formula  case  theory  remark  shortest bond from adsorbate S to surface Rh [Å]
thiophene adsorbed on bare Rh(111)  molecular adsorption, coverage 1.01 nm⁻²  vdW-DF2  at best metastable, as a reacted form is lower in r2SCAN+rVV10  2.37